Computed values

cubic Cs2NaVCl6 (space group Fm-3m, #225)
functional: r2SCAN+U+rVV10
conduction-band density-of-states effective mass: 5.4 m_e
electron effective density of states (Nc) at 300 K: 3.2e+20 per cm³
gap to the next-higher conduction band in the same spin channel: 1.24 eV
energy offset to the CBM of the other spin channel: 1.18 eV
hole mass: 6.6 m_e
density-of-states mass md* for holes: 6.3 m_e

tetragonal CaCdUF8 (space group I-4m2, #119)
functional: r2SCAN+U
conduction-band density-of-states effective mass: 17 m_e
electron effective density of states (Nc) at 300 K: 1.8e+21 per cm³
gap to the next-higher conduction band in the same spin channel: 0.16 eV
energy offset to the CBM of the other spin channel: 1.07 eV
hole mass: 26 m_e
density-of-states mass md* for holes: 21 m_e